formula & system & theory & remark & result \\
\hline
zircon (ZrSiO₄) & oxygen divacancy, q = +1, S = 1/2, approximately C_2v symmetry & r2SCAN on HSE06 geometries & - & total spin population on the O atoms 0.27 electrons; total spin population on the Si atoms 0.36 electrons; total spin population on the Zr atoms 0.37 electrons \\
rutile titania & platinum substituting for titanium, charge -1, spin 1/2, about D2h symmetry & PBEsol on HSE06 geometries & - & total spin population on the O atoms 0.14 electrons; total spin population on the Pt atoms 0.31 electrons; total spin population on the Ti atoms 0.55 electrons \\
m-zirconium oxide & sulfur substituting for oxygen, charge state +3, total spin 1/2, O site with CN = 3 (avg. O–Zr 2.09 Å), point group ≈ C1 & hybrid DFT (HSE06) & this charge is never the stable one & total spin population on the O atoms 0.43 electrons; total spin population on the S atoms 0.54 electrons; total spin population on the Zr atoms 0.03 electrons \\